SnMg$_2$GeP$_4$ [I$\bar{4}$] by HSE06 (remark: doubtful: it includes the strain energy of another functional's geometry) => ΔE$_{mix}$ vs. I$\bar{4}$2d MgGeP$_2$ and I$\bar{4}$2d MgSnP$_2$ 4.226 meV/atom